Computed values

a-Si0.7Sr0.24Al0.06OxNy (N/(N+O) = 0.68); r2SCAN with HSE06's shift (remark: a learned potential made the glass); theoretical optical gap E_opt from Tauc extrapolation: 4.47 eV; n(633 nm): 1.875
a-Te38Si32Sb30; r2SCAN with HSE06's shift (remark: a learned potential made the glass; this method failed a lab check: Tauc gap, between like materials); theoretical optical gap E_opt from Tauc extrapolation: 0.648 eV
a-Se49As29Ge22; r2SCAN with HSE06's shift (remark: a learned potential made the glass; this method failed a lab check: Tauc gap, between like materials); theoretical optical gap E_opt from Tauc extrapolation: 1.30 eV
amorphous In31Ga27Si27Ge15 oxide; r2SCAN with HSE06's shift (remark: a learned potential made the glass); theoretical optical gap E_opt from Tauc extrapolation: 3.51 eV; n(633 nm): 1.815
a-Se39As34Ga27; r2SCAN with HSE06's shift (remark: a learned potential made the glass; this method failed a lab check: Tauc gap, between like materials); theoretical optical gap E_opt from Tauc extrapolation: 1.26 eV
a-SnO2-In2O3-SiO2-ZnO (15.6 mol% SiO2, 11.1 mol% In2O3 and 10 mol% ZnO, balance SnO2); r2SCAN with HSE06's shift (remark: a learned potential made the glass); theoretical optical gap E_opt from Tauc extrapolation: 2.67 eV; n(633 nm): 1.977
a-La0.58Hf0.42OxNy (N/(N+O) = 0.3); r2SCAN with HSE06's shift (remark: a learned potential made the glass); theoretical optical gap E_opt from Tauc extrapolation: 3.42 eV; n(633 nm): 2.276
a-Ge39Se38Si23; r2SCAN with HSE06's shift (remark: a learned potential made the glass; this method failed a lab check: Tauc gap, between like materials); theoretical optical gap E_opt from Tauc extrapolation: 0.942 eV
amorphous Bi58Ta19Ti5Te18 oxide; r2SCAN with HSE06's shift (remark: a learned potential made the glass); theoretical optical gap E_opt from Tauc extrapolation: 3.71 eV; n(633 nm): 2.317
a-Hf0.62Y0.2Mg0.18OxNy (N/(N+O) = 0.3); r2SCAN with HSE06's shift (remark: a learned potential made the glass); theoretical optical gap E_opt from Tauc extrapolation: 3.81 eV; n(633 nm): 2.225
a-Al2O3-Na2O (35 mol% Na2O, balance Al2O3); r2SCAN with HSE06's shift (remark: a learned potential made the glass); theoretical optical gap E_opt from Tauc extrapolation: 5.09 eV; n(633 nm): 1.578
a-Si0.71Al0.29OxNy (N/(N+O) = 0.39); r2SCAN with HSE06's shift (remark: a learned potential made the glass); theoretical optical gap E_opt from Tauc extrapolation: 5.29 eV; n(633 nm): 1.742
amorphous Ba40Zr34Si26 oxide; r2SCAN with HSE06's shift (remark: a learned potential made the glass); theoretical optical gap E_opt from Tauc extrapolation: 5.46 eV; n(633 nm): 1.850
a-Si0.73Al0.27OxNy (N/(N+O) = 0.72); r2SCAN with HSE06's shift (remark: a learned potential made the glass); theoretical optical gap E_opt from Tauc extrapolation: 4.84 eV; n(633 nm): 1.931
a-S55Ge25Sb20; r2SCAN with HSE06's shift (remark: a learned potential made the glass; this method failed a lab check: Tauc gap, between like materials); theoretical optical gap E_opt from Tauc extrapolation: 1.44 eV
a-La2O3-Al2O3-ZrO2-HfO2 (31.7 mol% ZrO2, 19 mol% Al2O3 and 9.5 mol% HfO2, balance La2O3); r2SCAN with HSE06's shift (remark: a learned potential made the glass); theoretical optical gap E_opt from Tauc extrapolation: 5.43 eV; n(633 nm): 2.004
a-Hf0.68Si0.32OxNy (N/(N+O) = 0.22); r2SCAN with HSE06's shift (remark: a learned potential made the glass); theoretical optical gap E_opt from Tauc extrapolation: 4.33 eV; n(633 nm): 2.067
a-Zr0.86Hf0.14OxNy (N/(N+O) = 0.19); r2SCAN with HSE06's shift (remark: a learned potential made the glass); theoretical optical gap E_opt from Tauc extrapolation: 3.70 eV; n(633 nm): 2.332
amorphous Y59Hf25Zr16 oxide; r2SCAN with HSE06's shift (remark: a learned potential made the glass); theoretical optical gap E_opt from Tauc extrapolation: 5.35 eV; n(633 nm): 2.041
amorphous Ti56Ta34Zr10 oxide; r2SCAN with HSE06's shift (remark: a learned potential made the glass); theoretical optical gap E_opt from Tauc extrapolation: 4.18 eV; n(633 nm): 2.288
a-Hf0.91La0.09OxNy (N/(N+O) = 0.1); r2SCAN with HSE06's shift (remark: a learned potential made the glass); theoretical optical gap E_opt from Tauc extrapolation: 4.27 eV; n(633 nm): 2.159
amorphous Al62B20Si18 oxynitride with 46% N; r2SCAN with HSE06's shift (remark: a learned potential made the glass); theoretical optical gap E_opt from Tauc extrapolation: 5.05 eV; n(633 nm): 1.837
a-SiO2-SrO (28 mol% SrO, balance SiO2); r2SCAN with HSE06's shift (remark: a learned potential made the glass); theoretical optical gap E_opt from Tauc extrapolation: 6.28 eV; n(633 nm): 1.556
a-Ta2O5-GeO2-Al2O3 (44.3 mol% Ta2O5 and 8.4 mol% Al2O3, balance GeO2); r2SCAN with HSE06's shift (remark: a learned potential made the glass); theoretical optical gap E_opt from Tauc extrapolation: 4.82 eV; n(633 nm): 1.954
a-Bi2O3-Nb2O5-GeO2-Al2O3 (23 mol% GeO2, 22.1 mol% Nb2O5 and 4.4 mol% Al2O3, balance Bi2O3); r2SCAN with HSE06's shift (remark: a learned potential made the glass); theoretical optical gap E_opt from Tauc extrapolation: 3.90 eV; n(633 nm): 2.284
amorphous Ta54Nb36Si10 oxide; r2SCAN with HSE06's shift (remark: a learned potential made the glass); theoretical optical gap E_opt from Tauc extrapolation: 4.37 eV; n(633 nm): 2.051
a-Te53As35S12; r2SCAN with HSE06's shift (remark: a learned potential made the glass; this method failed a lab check: Tauc gap, between like materials); theoretical optical gap E_opt from Tauc extrapolation: 0.836 eV
amorphous Nb2O5-doped HfO2 (5.3 mol% Nb2O5); r2SCAN with HSE06's shift (remark: a learned potential made the glass); theoretical optical gap E_opt from Tauc extrapolation: 4.48 eV; n(633 nm): 2.141
a-B2O3-Y2O3-SiO2 (24.6 mol% SiO2 and 14 mol% Y2O3, balance B2O3); r2SCAN with HSE06's shift (remark: a learned potential made the glass); theoretical optical gap E_opt from Tauc extrapolation: 6.81 eV; n(633 nm): 1.605
amorphous Al68Zr32 oxide; r2SCAN with HSE06's shift (remark: a learned potential made the glass); theoretical optical gap E_opt from Tauc extrapolation: 5.51 eV; n(633 nm): 1.879
a-B2O3-BaO-SiO2 (44.9 mol% B2O3 and 7.2 mol% SiO2, balance BaO); r2SCAN with HSE06's shift (remark: a learned potential made the glass); theoretical optical gap E_opt from Tauc extrapolation: 6.18 eV; n(633 nm): 1.627
amorphous Nb17Al11Te72 oxide; r2SCAN with HSE06's shift (remark: a learned potential made the glass); theoretical optical gap E_opt from Tauc extrapolation: 3.75 eV; n(633 nm): 2.115